Formula  Functional  Remark  log10(rate/s⁻¹) for single-pore barrier crossing from the gas (p = 1 bar, T = 25 °C)  log10(rate/s⁻¹) for single-pore barrier crossing from the gas (p = 1 bar, T = 400 °C)
one Ne atom on free-standing monolayer 1H-WSe2 with one Se vacancy in the upper face  transition-state theory on RPBE-D3(0) on r2SCAN+rVV10 geometries  not checked against measurements; bonds of the sheet break open; new bonds form within the sheet; rough, by a factor of ten or more; no tunnelling  -119.3  -49.3